With r2SCAN meta-GGA, we obtain for the (100) face of Ni₇As₂Te [#139] (3.8 Å slab) a density of states within about 0.2 eV of the Fermi level of 0.757 states/eV per atom.
Calculations on the (100) face of BaSr₂Zn₄ [#71] (11.0 Å slab) with r2SCAN meta-GGA yield a density of states within about 0.2 eV of the Fermi level of 0.904 states/eV per atom.
With BLYP, we obtain for CoPdSn₂ [#164] a density of states within about 0.2 eV of the Fermi level of 0.551 states/eV per atom and a mean Fermi velocity of 6.464 10⁵ m/s.
Calculations on W8Cr [I4/mmm] with r²SCAN+rVV10 yield a density of states within about 0.2 eV of the Fermi level of 0.430 states/eV per atom.
Calculations on the (110) face of SrY₃In₂ [#26] (4.7 Å slab) with optPBE-vdW yield a density of states within about 0.2 eV of the Fermi level of 1.262 states/eV per atom.
Calculations on the (100) face of Pd₅Sn [#65] (8.0 Å slab) with HSE06 hybrid DFT yield a density of states within about 0.2 eV of the Fermi level of 0.374 states/eV per atom.
Calculations on the (0001) face of Mn₂Ga₂Sn [#164] (5.0 Å slab) with DFT (PBEsol) yield a density of states within about 0.2 eV of the Fermi level of 0.750 states/eV per atom, a spin polarisation near the Fermi level of -58.28 % and a largest spin moment on one atom of 3.452 μB.
Calculations on the (100) face of EuAu₂Ge₂ [#139] (6.6 Å slab) with HISS yield a density of states within about 0.2 eV of the Fermi level of 0.408 states/eV per atom, a spin polarisation near the Fermi level of -31.20 % and a largest spin moment on one atom of 7.010 μB.
Calculations on the (100) face of BaAuAgGe₂ [#119] (9.1 Å slab) with r²SCAN+SOC yield a density of states within about 0.2 eV of the Fermi level of 0.422 states/eV per atom.
Calculations on the (110) surface of CaZnIn4 [Cmcm] (4.3 Å film) with DFT (PBEsol) yield a density of states within about 0.2 eV of the Fermi level of 0.530 states/eV per atom.
With HSE12s, we obtain for the (110) face of CaLaCuGa [#216] (7.7 Å slab) a density of states within about 0.2 eV of the Fermi level of 0.500 states/eV per atom.
Calculations on a thin film exposing the (110) face of Ta₈Rh (thickness ~14 Å, Mo replacing the outermost Ta atoms) with HSE06 hybrid DFT yield a density of states within about 0.2 eV of the Fermi level of 0.785 states/eV per atom.
With DFT (PBEsol), we obtain for the (110) face of Ru₂AlSi [#123] (4.1 Å slab) a density of states within about 0.2 eV of the Fermi level of 1.177 states/eV per atom.
Calculations on the (10-10) face of In₂AlAs₃ [#164] (13.6 Å slab) with r2SCAN meta-GGA yield a density of states within about 0.2 eV of the Fermi level of 0.262 states/eV per atom.
Calculations on the (001) surface of Bi5Se8 [F-43m] (6.0 Å film) with HSE06 hybrid DFT yield a density of states within about 0.2 eV of the Fermi level of 0.360 states/eV per atom.
Calculations on the (11-20) face of BaAu₃Si [#160] (16.9 Å slab) with r²SCAN+SOC (remark: doubtful: the cells may differ in a second way, such as a distortion that only some of them made, so their differences needn't come from the stated change) yield a density of states within about 0.2 eV of the Fermi level of 0.339 states/eV per atom.
With DFT (PBEsol), we obtain for a thin film exposing the (001) face of MoNiB₂ (ca. 13 Å thick, in the ordered crystal's own setting) a density of states within about 0.2 eV of the Fermi level of 0.323 states/eV per atom.
Calculations on the (001) face of CaAuAl₂ [#63] (14.0 Å slab) with HSEsol yield a density of states within about 0.2 eV of the Fermi level of 0.470 states/eV per atom.
With r2SCAN meta-GGA, we obtain for the (110) face of Y₅Zn [#123] (7.5 Å slab) a density of states within about 0.2 eV of the Fermi level of 1.578 states/eV per atom.
Calculations on the (11-20) face of Ni₃Au₂CuSn₆ [#162] (7.0 Å slab) with r2SCAN meta-GGA yield a density of states within about 0.2 eV of the Fermi level of 0.530 states/eV per atom.
Calculations on ZrTi₂V₂N₅ [#139] with vdW-DF-cx yield a density of states within about 0.2 eV of the Fermi level of 0.570 states/eV per atom.
With DFT (PBEsol), we obtain for the (010) face of HfMoN₂ [#62] (6.0 Å slab) a density of states within about 0.2 eV of the Fermi level of 0.471 states/eV per atom.
With TASK, we obtain for the (100) surface of LaRhPdSbAs [P4/nmm] (4.5 Å film) a density of states within about 0.2 eV of the Fermi level of 0.427 states/eV per atom.
Calculations on the (110) face of MoAs₂ [#12] (12.1 Å slab) with DFT-LDA yield a density of states within about 0.2 eV of the Fermi level of 0.601 states/eV per atom.